Calculated properties

As6CoO24Zr4 (Pc) was studied in r2SCAN+U, where its formation energy from the elements equals -2.26 eV atom⁻¹.